DFT results

PdNi3Si4 (Amm2), +1% biaxial strain in the (100) plane / r2SCAN meta-GGA / lattice parameter a: 3.256 Å / unit cell dimension b: 6.214 Å / lattice constant c: 9.606 Å / density: 6.748 g/cm3 / mean nearest-neighbour distance: 2.352 Å / smallest first-neighbour distance of silicon: 2.339 Å
LiO2Cl (Cmcm, #63) / HSE06+D3 / lattice parameter a: 5.137 Å / lattice constant c: 6.056 Å / density: 2.219 g/cm3 / mean nearest-neighbour distance: 1.657 Å / smallest first-neighbour distance of oxygen: 1.544 Å / distance from O to its farthest first-shell neighbor: 1.544 Å
Sc2AlN3 (I4/mmm, #139), -1% (001) biaxial strain / HSE06 hybrid DFT / lattice parameter a: 3.080 Å / lattice constant c: 13.08 Å / density: 4.255 g/cm3 / mean nearest-neighbour distance: 2.100 Å / smallest first-neighbour distance of scandium: 2.119 Å / distance from Sc to its farthest first-shell neighbor: 2.339 Å
tetragonal YNbO4 / r2SCAN meta-GGA / lattice parameter a: 5.198 Å / lattice constant c: 10.98 Å / density: 5.502 g/cm3 / mean nearest-neighbour distance: 1.951 Å / smallest first-neighbour distance of yttrium: 2.339 Å / distance from Y to its farthest first-shell neighbor: 2.375 Å; vs experiment: a = 5.16, c = 10.91 Å (scheelite), density = 5.7 g/cm³ (fergusonite, tetragonal, natural mineral)
ordered Mg0.4Zn0.6O (I-4m2, #119) / r2SCAN meta-GGA / lattice parameter a: 3.228 Å / lattice constant c: 22.72 Å / density: 4.554 g/cm3 / mean nearest-neighbour distance: 1.970 Å / smallest first-neighbour distance of zinc: 1.976 Å / distance from Zn to its farthest first-shell neighbor: 1.981 Å
CaYPt2 (P4/mmm, #123) / r2SCAN meta-GGA / lattice parameter a: 3.483 Å / lattice constant c: 6.971 Å / density: 10.19 g/cm3 / mean nearest-neighbour distance: 2.983 Å / smallest first-neighbour distance of platinum: 2.947 Å / distance from Pt to its farthest first-shell neighbor: 3.734 Å
Ta3MoSi2 (Fmm2, #42) / r2SCAN meta-GGA / lattice parameter a: 5.042 Å / unit cell dimension b: 8.603 Å / lattice constant c: 8.649 Å / density: 12.30 g/cm3 / mean nearest-neighbour distance: 2.579 Å
Sr4SbBr5 (C2/m, #12) / r2SCAN meta-GGA / lattice parameter a: 19.62 Å / unit cell dimension b: 4.649 Å / lattice constant c: 8.943 Å / density: 3.742 g/cm3 / mean nearest-neighbour distance: 3.126 Å / ∠(a, c) of the conventional cell: 108.5 °
KRbAg2O4 (Amm2, #38) / r2SCAN meta-GGA / lattice parameter a: 5.931 Å / unit cell dimension b: 4.388 Å / lattice constant c: 12.30 Å / density: 4.193 g/cm3 / mean nearest-neighbour distance: 2.182 Å / smallest first-neighbour distance of oxygen: 1.993 Å
W3Se2Te4 (P-6m2, #187), -1.6% uniaxial strain parallel to [0001] / r²SCAN+rVV10 / lattice parameter a: 3.455 Å / lattice constant c: 21.19 Å / density: 9.248 g/cm3 / mean nearest-neighbour distance: 2.660 Å / smallest first-neighbour distance of tellurium: 2.707 Å / distance from Te to its farthest first-shell neighbor: 2.707 Å
InAl5As6 (R3, #146) / r2SCAN meta-GGA / lattice parameter a: 7.018 Å / lattice constant c: 20.00 Å / density: 4.084 g/cm3 / mean nearest-neighbour distance: 2.468 Å
InGaAl3Sb5 (Imm2, #44) / r2SCAN meta-GGA / lattice parameter a: 4.415 Å / unit cell dimension b: 4.416 Å / lattice constant c: 31.20 Å / density: 4.774 g/cm3 / mean nearest-neighbour distance: 2.689 Å
MgTlBiCl6 (P312, #149), -2.4% (11-20) biaxial strain / r2SCAN meta-GGA / lattice parameter a: 6.752 Å / lattice constant c: 6.777 Å / density: 3.942 g/cm3 / mean nearest-neighbour distance: 2.611 Å / smallest first-neighbour distance of bismuth: 2.702 Å / distance from Bi to its farthest first-shell neighbor: 2.733 Å
wurtzite CdO / DFT (PBEsol) / lattice parameter a: 3.635 Å / lattice constant c: 5.671 Å / density: 6.571 g/cm3 / mean nearest-neighbour distance: 2.189 Å; vs experiment: CdO (Fm-3m): density = 8.15 g/cm³ (293 K, crystalline)
Ga4Al2P3As3 (P-4m2, #115) / r2SCAN meta-GGA / lattice parameter a: 3.937 Å / lattice constant c: 16.67 Å / density: 4.179 g/cm3 / mean nearest-neighbour distance: 2.396 Å
ZrTa3Si4Te4 (I4mm, #107) / r²SCAN+D3(BJ) / lattice parameter a: 5.019 Å / lattice constant c: 20.21 Å / density: 8.198 g/cm3 / mean nearest-neighbour distance: 2.680 Å / smallest first-neighbour distance of zirconium: 2.744 Å / distance from Zr to its farthest first-shell neighbor: 2.869 Å
cubic SrF2 (Fm-3m), started as fluorite / r2SCAN meta-GGA / lattice parameter a: 5.797 Å / density: 4.284 g/cm3 / mean nearest-neighbour distance: 2.510 Å / min. NN distance for Sr: 2.510 Å; vs experiment: a = 5.8 Å (300 K), density = 4.24 g/cm³ (fluorite)
AgCuHgGeSe4 (I-4, #82) / r2SCAN meta-GGA / lattice parameter a: 5.919 Å / lattice constant c: 11.33 Å / density: 6.361 g/cm3 / mean nearest-neighbour distance: 2.466 Å / smallest first-neighbour distance of silver: 2.626 Å / distance from Ag to its farthest first-shell neighbor: 2.626 Å
ordered Mg0.4Cd0.6S (R3m, #160), P = 0.5 GPa / r2SCAN meta-GGA / lattice parameter a: 4.085 Å / lattice constant c: 50.00 Å / density: 3.765 g/cm3 / mean nearest-neighbour distance: 2.480 Å / smallest first-neighbour distance of cadmium: 2.525 Å / distance from Cd to its farthest first-shell neighbor: 2.540 Å
NbMo2Se2Te4 (P3m1, #156) / r²SCAN+rVV10 / lattice parameter a: 3.513 Å / lattice constant c: 21.20 Å / density: 6.986 g/cm3 / mean nearest-neighbour distance: 2.681 Å / smallest first-neighbour distance of molybdenum: 2.714 Å / distance from Mo to its farthest first-shell neighbor: 2.718 Å
InAlPSb (Pmm2), at 1.5 GPa / r2SCAN meta-GGA / lattice parameter a: 4.179 Å / unit cell dimension b: 4.254 Å / lattice constant c: 5.993 Å / density: 4.591 g/cm3 / mean nearest-neighbour distance: 2.510 Å / smallest first-neighbour distance of antimony: 2.621 Å
GaAl5PAs5 (P3m1) / r2SCAN meta-GGA / lattice parameter a: 3.980 Å / lattice constant c: 19.65 Å / density: 3.759 g/cm3 / mean nearest-neighbour distance: 2.433 Å / smallest first-neighbour distance of phosphorus: 2.384 Å / distance from P to its farthest first-shell neighbor: 2.415 Å
TlSbTeO6 (P312, #149), -2% (0001) biaxial strain / r2SCAN meta-GGA / lattice parameter a: 5.156 Å / lattice constant c: 6.400 Å / density: 6.197 g/cm3 / mean nearest-neighbour distance: 2.040 Å / smallest first-neighbour distance of tellurium: 1.930 Å / distance from Te to its farthest first-shell neighbor: 1.930 Å
HfPtS4 (P-3m1, #164), -2% (0001) biaxial strain / HSE06+D3 / lattice parameter a: 3.493 Å / lattice constant c: 11.45 Å / density: 6.890 g/cm3 / mean nearest-neighbour distance: 2.435 Å / smallest first-neighbour distance of platinum: 2.363 Å / distance from Pt to its farthest first-shell neighbor: 2.363 Å